| Formula | Space group | Functional | Remark | Result |
|---|---|---|---|---|
| BaCO3(101) (Pnma)/HfZrO4(001) (P-1) [baddeleyite (001)] interface | - | r2SCAN+rVV10 | - | work per unit area to separate the interface into two free surfaces 1.00 J/m²; minimum interfacial distance 2.25 Å; interface dipole potential -2.27 eV |
| Al(111) (Fm-3m)/Lu2O3(110) (Ia-3) interface, fit 4 | - | r2SCAN+rVV10 | this method failed a lab check: work of separation | work per unit area to separate the interface into two free surfaces 1.19 J/m² |
| LaRh2(111) (Fd-3m)/Li2S(111) (Fm-3m) interface | - | r2SCAN+rVV10 | - | minimum interfacial distance 2.37 Å; interface dipole potential 1.44 eV |
| Na(100) (Im-3m)/MoSi2(001) (I4/mmm) interface, fit 2 | - | r2SCAN+rVV10 | - | work per unit area to separate the interface into two free surfaces 1.46 J/m²; minimum interfacial distance 3.04 Å; ΔΦ (Na relative to MoSi2) -1.88 eV |
| Ta(110) (Im-3m)/Se(10-10) (P3121) interface | - | r2SCAN+rVV10 | this method failed a lab check: work of separation | work per unit area to separate the interface into two free surfaces 4.50 J/m² |
| CaO(100) (Fm-3m) on BaAl2Te4(100) (P4/nbm) | - | r2SCAN+rVV10 with HSE06 band edges | - | band offset VBM(CaO) − VBM(BaAl2Te4) 0.406 eV; band offset CBM(CaO) − CBM(BaAl2Te4) 3.71 eV |
| orthorhombic Ba2SiO4 | - | DFT (r2SCAN) | - | shear modulus 38 GPa; Young's modulus E 98 GPa |
| Pm-3m RuAl(100) on P63/mmc InGaO3(0001), fit 4 | - | r2SCAN+rVV10 | - | minimum interfacial distance 1.92 Å; interface dipole potential -0.744 eV |
| Ag(110) (Fm-3m)/BaCu2S2(100) (Pnma) interface, fit 3 | - | r2SCAN+rVV10 | - | minimum interfacial distance 2.42 Å; interface dipole potential -0.613 eV |
| Tc3Au/a-HfSiO4 interface | - | r2SCAN with HSE06 band edges | a learned potential made the glass; doubtful | ΦBp 4.18 eV |
| Au(001)/CaTiO3(001) (orthorhombic perovskite type) | - | r2SCAN+rVV10 | this method failed a lab check: a work of adhesion's change between two substrates | reversible work per unit area to separate the interface into two free surfaces 0.790 J/m²; work of adhesion (limited to the metal's work of cohesion) 0.786 J/m²; angle of contact 116 ° |
| P-6m2 GaSe(0001) on R-3m Ba3V2O8(0001) | - | r2SCAN+rVV10 | - | work per unit area to separate the interface into two free surfaces 0.239 J/m²; minimum interfacial distance 3.50 Å; interface dipole potential 0.304 eV |
| MgI2(01-11) (P-3m1) on Si(110) (Fd-3m), fit 2 | - | r2SCAN+rVV10 with HSE06 band edges | - | band offset VBM(MgI2) − VBM(Si) -1.26 eV; band offset CBM(MgI2) − CBM(Si) 1.76 eV |
| monolayer TiS3 contacted by VSe2 | - | r2SCAN+rVV10 | - | unrelaxed work of adhesion 0.306 J/m²; equilibrium interlayer distance deq 3.38 Å; work function Φ of the contact 5.19 eV; change in vacuum level upon adsorption of the 2D material 0.0122 eV |
| Mo(110) (Im-3m)/Ag2ZnSnS4(103) (I-42m) interface | - | r2SCAN+rVV10 | - | minimum interfacial distance 2.41 Å; interface dipole potential -1.02 eV |
| HfNI/antimonene heterobilayer | - | r2SCAN+rVV10 with HSE06 band edges | - | band offset CBM(HfNI) − CBM(antimonene) -0.516 eV |
| Pt3Si(11-1) (C2/m)/SrPd2(111) (Fd-3m) interface | - | r2SCAN+rVV10 | - | work per unit area to separate the interface into two free surfaces 2.80 J/m²; minimum interfacial distance 2.39 Å; ΔΦ (Pt3Si relative to SrPd2) 2.50 eV |
| P2/c MgWO4(010) on Pnma GeSe(100) | - | r2SCAN+rVV10 | - | work per unit area to separate the interface into two free surfaces 0.364 J/m²; minimum interfacial distance 2.93 Å; interface dipole potential -0.0202 eV |
| WO3(001) (P4/nmm) on BiOF(001) (P4/nmm) | - | r2SCAN+rVV10 with HSE06 band edges | - | band offset VBM(WO3) − VBM(BiOF) -1.46 eV; band offset CBM(WO3) − CBM(BiOF) -4.00 eV |
| Sn2CuSb3 | P3m1 | DFT (r2SCAN) | - | mean atomic volume 28.0 Å³/atom |
| Cr(110)/ZnGa2O4(001) (spinel type) | - | r2SCAN+rVV10 | - | interlayer distance at the interface 1.27 Å |
| SrS2(001) (I4/mcm)/Th3P4(100) (I-43d) interface | - | r2SCAN+rVV10 | - | work per unit area to separate the interface into two free surfaces 1.91 J/m²; minimum interfacial distance 2.71 Å; interface dipole potential 2.46 eV |
| MoSe2(0001) (P63/mmc)/MgAl2O4(111) (Fd-3m) interface | - | r2SCAN+rVV10 | - | work per unit area to separate the interface into two free surfaces 0.774 J/m²; minimum interfacial distance 2.43 Å; interface dipole potential 0.607 eV |
| P42/mnm GeO2(100) on I4/mmm SnF4(001) | - | r2SCAN+rVV10 | - | work per unit area to separate the interface into two free surfaces 0.176 J/m²; minimum interfacial distance 2.62 Å; interface dipole potential -0.108 eV |
| Ni2Si(100) (Pnma)/SrSiO3(100) (C2/c) interface, fit 2 | - | r2SCAN+rVV10 | - | minimum interfacial distance 1.91 Å; interface dipole potential 1.88 eV |
| KSmS2(10-14) (R-3m) on Sr3BiN(110) (Pm-3m) | - | r2SCAN+rVV10 with HSE06 band edges | 4f levels left out | band offset VBM(KSmS2) − VBM(Sr3BiN) -2.79 eV; band offset CBM(KSmS2) − CBM(Sr3BiN) -0.426 eV |
| Ir(111)/TiO2(101) (anatase structure) | - | r2SCAN+rVV10 with HSE06 band edges | - | ΦBn 0.477 eV |
| Li2O(111) (Fm-3m) covered by LaCu2(0001) (P6/mmm) | - | r2SCAN+rVV10 with HSE06 band edges | this method failed a lab check: a barrier's change between two metals on one substrate | ΦBn 3.84 eV; ΦBp 2.83 eV |
| antimonene/MoTeSe heterobilayer | - | r2SCAN+rVV10 with HSE06 band edges | - | band offset CBM(antimonene) − CBM(MoTeSe) 0.659 eV |
| Pm-3m Ba3SnO(111) on P63/mmc BN(0001) | - | r2SCAN+rVV10 with HSE06 band edges | this method failed a lab check: a barrier's change between two metals on one substrate | ΦBn 2.26 eV; ΦBp 3.26 eV |
| Pnma PdSi(111) on P-3m1 ZrS2(0001) | - | r2SCAN+rVV10 | - | minimum interfacial distance 2.35 Å; interface dipole potential -0.756 eV |
| Ir(111) on KBr(001) (rock salt structure) | - | r2SCAN+rVV10 | this method failed a lab check: a work of adhesion's change between two substrates | reversible work per unit area to separate the interface into two free surfaces 0.520 J/m²; work of adhesion (limited to the metal's work of cohesion) 0.515 J/m²; angle of contact 145 ° |